Within DFT (r2SCAN), cobalt at the coincidence-lattice interface of iridium (111) with the nitrogen-terminated (0001) face of WC-type TaN (one solute atom per 1.02 nm², matched at 16:13 surface cells, rotated by 13.9°, TaN strained by 2.7% and 2.7%) (remark: not checked against measurements; an idealized interface, with no sites tried inside the TaN; the fracture surfaces are metastable) is found to have a free-surface segregation energy, solute on the TaN fracture surface, referenced to a substitutional site in bulk iridium (negative if bound) of -0.07 eV.
the surface reaction Al(CH₃)₂Cl* + ZrCl₄* → Al(CH₃)₂Cl₂* + ZrCl₃* on Al-terminated D0_23-ZrAl₃(110) was studied in optB88-vdW//rev-vdW-DF2 (remark: the same calculation in rev-vdW-DF2 missed its lab check; the saddle is only one stage's, and another may be higher; DFT didn't follow the whole path), where its Ea relative to separately adsorbed reactants equals 1.13 eV.